Calculated properties

## decomposition of adsorbed CH₂C to adsorbed CH₂ and adsorbed atomic carbon on the Mo(321) surface
rev-vdW-DF2 results
remark: this method missed its lab check
energy barrier for the surface reaction from the adsorbed initial state: 1.14 eV

## gas-phase reaction TeH(tBu) → Te + isobutane
transition-state theory on ωB97M-V//PBE0-D3(BJ) results
remark: not checked against measurements; the products need a change of spin
log10 of the high-pressure-limit rate constant in s⁻¹ at 200 °C: -4.9
log10 of the high-pressure-limit rate constant in s⁻¹ at 300 °C: -1.7
log10 of the high-pressure-limit rate constant in s⁻¹ at 400 °C: 0.5